According to RS-DDH, Y4N2S2Se (C2/m) has a calculated widest gap in the density of states around EF of 2.477 eV and a calculated energy separation between the highest filled and lowest empty states of 2.477 eV. According to optB88-vdW, MnNiF6 (R-3) has a calculated widest gap in the density of states around EF of 1.003 eV and a calculated energy separation between the highest filled and lowest empty states of 1.003 eV. According to HSE06, BaSrSnO4 (Cmcm) has a calculated widest gap in the density of states around EF of 4.417 eV and a calculated energy separation between the highest filled and lowest empty states of 4.417 eV. According to SCAN+rVV10, BeZn5S3Se3 (Cm) has a calculated widest gap in the density of states around EF of 2.320 eV and a calculated energy separation between the highest filled and lowest empty states of 2.320 eV. According to PBEsol, a neutral Mg vacancy (V_{Mg}) in MgHgSe2 (Pmn2_1) (cell size N_atoms = 32) has a calculated widest gap in the density of states around EF of 0.603 eV and a calculated energy separation between the highest filled and lowest empty states of 0.000 eV. According to HSE06, Ga substituting for Cd (next to 4 S) in Cd3S2Se (Pmn21) (1 in 12) has a calculated widest gap in the density of states around EF of 1.228 eV and a calculated energy separation between the highest filled and lowest empty states of 0.000 eV. At the vdW-DF2 level, a Cd-on-Mo substitution (Cd_{Mo}) (site 2 of 2) in Zn3Mo2O9 (P2_1/m) (1 out of 4) shows a calculated widest gap in the density of states around EF of 2.475 eV and a calculated energy separation between the highest filled and lowest empty states of 0.111 eV. At the r2SCAN+D3(BJ) level, Sn substituting for Si in Zr2Ge3SiN8 (R3m) (1 in 4) shows a calculated widest gap in the density of states around EF of 1.625 eV and a calculated energy separation between the highest filled and lowest empty states of 1.625 eV.